First-principles data

Al2AsBi in I-42d was studied in MACE-MPA-0 (machine-learned potential), where its heat of formation equals -0.1 eV/atom.